First-principles data

Calculations on a hydrogen interstitial defect in HfZrGe4 (space group P-1) with BEEF-vdW yield a binding energy (BE) of one additional H atom of -1.17 eV, a lattice volume expansion due to a single hydrogen interstitial of 4.7 Å^3 and a change in total magnetization of the cell upon insertion of one H atom of 0.00 Bohr magnetons. With r2SCAN, we obtain for interstitial H in LaAl2 (space group I41/amd) a binding energy (BE) of one additional H atom of 0.66 eV, a lattice volume expansion due to a single hydrogen interstitial of -1.6 Å^3 and a change in total magnetization of the cell upon insertion of one H atom of 0.00 Bohr magnetons. With r2SCAN, we obtain for a hydrogen interstitial defect in Rh7Ga8 (space group R-3m) a binding energy (BE) of one additional H atom of -0.51 eV, a lattice volume expansion due to a single hydrogen interstitial of 2.7 Å^3 and a change in total magnetization of the cell upon insertion of one H atom of 0.00 Bohr magnetons. With r2SCAN, we obtain for interstitial H in SmLu2Pd2 (space group R-3) (remark: 4f moments left out) a binding energy (BE) of one additional H atom of 1.14 eV, a lattice volume expansion due to a single hydrogen interstitial of 0.1 Å^3 and a change in total magnetization of the cell upon insertion of one H atom of 0.00 Bohr magnetons. With r2SCAN, we obtain for a hydrogen interstitial defect in ZrTa3C4 (space group Pm-3m) a binding energy (BE) of one additional H atom of -1.85 eV, a lattice volume expansion due to a single hydrogen interstitial of 3.5 Å^3 and a change in total magnetization of the cell upon insertion of one H atom of 0.00 Bohr magnetons. Calculations on a hydrogen interstitial defect in CmCrGe3 (space group P6_3/mmc) with r2SCAN yield a binding energy (BE) of one additional H atom of -0.89 eV, a lattice volume expansion due to a single hydrogen interstitial of 4.8 Å^3 and a change in total magnetization of the cell upon insertion of one H atom of 0.52 Bohr magnetons. With r2SCAN, we obtain for a hydrogen interstitial defect in NdRuSi3 (space group I4mm) (remark: 4f moments left out) a binding energy (BE) of one additional H atom of -0.36 eV, a lattice volume expansion due to a single hydrogen interstitial of 3.0 Å^3 and a change in total magnetization of the cell upon insertion of one H atom of 0.00 Bohr magnetons. With r2SCAN, we obtain for a hydrogen interstitial defect in Li2NiSi3 (space group P6_3/mmc) a binding energy (BE) of one additional H atom of -0.97 eV, a lattice volume expansion due to a single hydrogen interstitial of 5.8 Å^3 and a change in total magnetization of the cell upon insertion of one H atom of 0.00 Bohr magnetons. Calculations on a hydrogen interstitial defect in MnAl6 (space group Cmcm) with r2SCAN yield a binding energy (BE) of one additional H atom of -0.30 eV, a lattice volume expansion due to a single hydrogen interstitial of -0.5 Å^3 and a change in total magnetization of the cell upon insertion of one H atom of 0.24 Bohr magnetons. Calculations on interstitial H in Pr6Pd13Zn4 (space group Im-3m) with r2SCAN (remark: 4f moments left out) yield a binding energy (BE) of one additional H atom of 0.23 eV, a lattice volume expansion due to a single hydrogen interstitial of 1.9 Å^3 and a change in total magnetization of the cell upon insertion of one H atom of 0.00 Bohr magnetons. With r2SCAN, we obtain for a hydrogen interstitial defect in Gd3Pt (space group Pnma) a binding energy (BE) of one additional H atom of 0.87 eV, a lattice volume expansion due to a single hydrogen interstitial of 1.3 Å^3 and a change in total magnetization of the cell upon insertion of one H atom of -0.57 Bohr magnetons. With r2SCAN, we obtain for a hydrogen interstitial defect in ThRe2SiC (space group Cmcm) a binding energy (BE) of one additional H atom of -0.55 eV, a lattice volume expansion due to a single hydrogen interstitial of 2.8 Å^3 and a change in total magnetization of the cell upon insertion of one H atom of 0.00 Bohr magnetons. With PBEsol, we obtain for a hydrogen interstitial defect in TbNi2B6 (space group Immm) (remark: 4f moments left out) a binding energy (BE) of one additional H atom of -1.04 eV, a lattice volume expansion due to a single hydrogen interstitial of 2.6 Å^3 and a change in total magnetization of the cell upon insertion of one H atom of 0.00 Bohr magnetons. With r2SCAN, we obtain for a hydrogen interstitial defect in YCu4Al8 (space group I4/mmm) a binding energy (BE) of one additional H atom of -0.72 eV, a lattice volume expansion due to a single hydrogen interstitial of 2.5 Å^3 and a change in total magnetization of the cell upon insertion of one H atom of 0.00 Bohr magnetons. Calculations on a hydrogen interstitial defect in NiGaGe (space group F-43m) with r2SCAN yield a binding energy (BE) of one additional H atom of -0.99 eV, a lattice volume expansion due to a single hydrogen interstitial of 4.7 Å^3 and a change in total magnetization of the cell upon insertion of one H atom of 0.00 Bohr magnetons. Calculations on a hydrogen interstitial defect in Mo2CuAl5 (space group P-4m2) with r2SCAN yield a binding energy (BE) of one additional H atom of -0.61 eV, a lattice volume expansion due to a single hydrogen interstitial of 2.5 Å^3 and a change in total magnetization of the cell upon insertion of one H atom of 0.00 Bohr magnetons. Calculations on interstitial H in DyOs2SiC (space group Cmcm) with r2SCAN (remark: 4f moments left out) yield a binding energy (BE) of one additional H atom of -0.53 eV, a lattice volume expansion due to a single hydrogen interstitial of 2.2 Å^3 and a change in total magnetization of the cell upon insertion of one H atom of 0.00 Bohr magnetons. With r2SCAN, we obtain for a hydrogen interstitial defect in Lu5Pt2Ga (space group I4/mcm) a binding energy (BE) of one additional H atom of 1.16 eV, a lattice volume expansion due to a single hydrogen interstitial of 0.0 Å^3 and a change in total magnetization of the cell upon insertion of one H atom of 0.00 Bohr magnetons. With r2SCAN, we obtain for interstitial H in LaFeGe3 (space group I4mm) a binding energy (BE) of one additional H atom of -0.28 eV, a lattice volume expansion due to a single hydrogen interstitial of 1.5 Å^3 and a change in total magnetization of the cell upon insertion of one H atom of -0.42 Bohr magnetons. Calculations on a hydrogen interstitial defect in LuNiGa5 (space group P4/mmm) with r2SCAN yield a binding energy (BE) of one additional H atom of -0.70 eV, a lattice volume expansion due to a single hydrogen interstitial of 3.6 Å^3 and a change in total magnetization of the cell upon insertion of one H atom of 0.00 Bohr magnetons. Calculations on a hydrogen interstitial defect in PrMg2 (space group P4/nmm) with r2SCAN (remark: 4f moments left out) yield a binding energy (BE) of one additional H atom of 0.63 eV, a lattice volume expansion due to a single hydrogen interstitial of -3.1 Å^3 and a change in total magnetization of the cell upon insertion of one H atom of -0.47 Bohr magnetons. With r2SCAN, we obtain for a hydrogen interstitial defect in Ca6Cu16Al7 (space group Fm-3m) a binding energy (BE) of one additional H atom of 1.20 eV and a lattice volume expansion due to a single hydrogen interstitial of -6.3 Å^3. With r2SCAN, we obtain for a hydrogen interstitial defect in Mg3Pd13Sb2 (space group P4/mmm) a binding energy (BE) of one additional H atom of 0.54 eV, a lattice volume expansion due to a single hydrogen interstitial of 2.3 Å^3 and a change in total magnetization of the cell upon insertion of one H atom of 0.00 Bohr magnetons. With r2SCAN, we obtain for a hydrogen interstitial defect in Co3CuAl4 (space group Im-3m) a binding energy (BE) of one additional H atom of -0.65 eV, a lattice volume expansion due to a single hydrogen interstitial of 3.6 Å^3 and a change in total magnetization of the cell upon insertion of one H atom of 0.12 Bohr magnetons. With r2SCAN, we obtain for a hydrogen interstitial defect in ReAlSi (space group P4/nmm) a binding energy (BE) of one additional H atom of -1.60 eV, a lattice volume expansion due to a single hydrogen interstitial of 3.3 Å^3 and a change in total magnetization of the cell upon insertion of one H atom of 0.00 Bohr magnetons. With PBE, we obtain for a hydrogen interstitial defect in TbRu2P2 (space group I4/mmm) (remark: 4f moments left out) a binding energy (BE) of one additional H atom of -0.80 eV, a lattice volume expansion due to a single hydrogen interstitial of 3.4 Å^3 and a change in total magnetization of the cell upon insertion of one H atom of 0.00 Bohr magnetons. With r2SCAN, we obtain for a hydrogen interstitial defect in Sc2Ni (space group P-62m) a binding energy (BE) of one additional H atom of 0.85 eV, a lattice volume expansion due to a single hydrogen interstitial of 1.0 Å^3 and a change in total magnetization of the cell upon insertion of one H atom of 0.00 Bohr magnetons. Calculations on a hydrogen interstitial defect in Lu2CoGa8 (space group P4/mmm) with r2SCAN yield a binding energy (BE) of one additional H atom of -0.69 eV, a lattice volume expansion due to a single hydrogen interstitial of 3.9 Å^3 and a change in total magnetization of the cell upon insertion of one H atom of 0.00 Bohr magnetons. Calculations on interstitial H in SrLaAl4 (space group Imm2) with r2SCAN yield a binding energy (BE) of one additional H atom of 0.64 eV, a lattice volume expansion due to a single hydrogen interstitial of 0.9 Å^3 and a change in total magnetization of the cell upon insertion of one H atom of -1.11 Bohr magnetons. With r2SCAN, we obtain for a hydrogen interstitial defect in YNi4As2 (space group P4_2/mnm) a binding energy (BE) of one additional H atom of 0.02 eV, a lattice volume expansion due to a single hydrogen interstitial of 3.8 Å^3 and a change in total magnetization of the cell upon insertion of one H atom of 0.00 Bohr magnetons. With r2SCAN, we obtain for a hydrogen interstitial defect in TcAl6 (space group Cmcm) a binding energy (BE) of one additional H atom of -0.35 eV, a lattice volume expansion due to a single hydrogen interstitial of 2.5 Å^3 and a change in total magnetization of the cell upon insertion of one H atom of 0.00 Bohr magnetons. With r2SCAN, we obtain for a hydrogen interstitial defect in ErRh3B2 (space group P6/mmm) (remark: 4f moments left out) a binding energy (BE) of one additional H atom of -0.39 eV, a lattice volume expansion due to a single hydrogen interstitial of 3.1 Å^3 and a change in total magnetization of the cell upon insertion of one H atom of 0.00 Bohr magnetons.